K₃₅F₃₇ in P1̄ / r2SCAN+rVV10 / compression modulus 36 GPa